Within transition-state theory on rev-vdW-DF2//r2SCAN+rVV10 (no better than guessing on published processes), the initial uptake of bis(tert-butylimido)bis(dimethylamido)molybdenum after the inhibitor aniline (100 Pa; a full layer wherever it stays) on bare Mo(110) versus amorphous Si3N4 with 4.3 NH2 and 4.3 NH per nm² (precursor at 10 Pa) (remark: this method missed its lab check on sticking probabilities; first steps on ideal surfaces, not a film's selectivity; one patch of a glass that a learned potential made; the slab has a lower form; this approach missed its lab check on selectivity; uptake on Mo(110) is rough) is found to have a log10 of the ratio of the uptake rate on Mo(110) to that on Si₃N₄ at 150 °C of -13.7, a log10 of the ratio of the uptake rate on Mo(110) to that on Si₃N₄ at 250 °C of -11.3 and a log10 of the ratio of the uptake rate on Mo(110) to that on Si₃N₄ at 350 °C of -9.7.